According to scalar-relativistic Hartree-Fock, an isolated pair of neutral Lu and Ta atoms (lowest electronic state found, spin-unrestricted) (remark: unlike r2SCAN's) has a number of excess majority-spin electrons at a distance of 2 Å of 6 and a number of excess majority-spin electrons at a distance of 2.2 Å of 6.
At the scalar-relativistic r2SCAN level, a pair of neutral La and Pb atoms in vacuum (lowest electronic state found, unrestricted calculation) shows a number of excess majority-spin electrons at a distance of 0.4 Å of 1, a number of excess majority-spin electrons at a distance of 0.45 Å of 1, a number of excess majority-spin electrons at a distance of 0.5 Å of 1, a number of excess majority-spin electrons at a distance of 0.6 Å of 1, a number of excess majority-spin electrons at a distance of 0.8 Å of 1 and a number of excess majority-spin electrons at a distance of 0.9 Å of 5.